Task: estimate the r2SCAN result for La1 Mo1 N3 (space group P21/m, #11) ((001) plane strained biaxially by -1%).
Answer: energy relative to the unstrained structure 2.058 meV/atom and mean in-plane stress σ∥ (positive = tensile) -1.866 GPa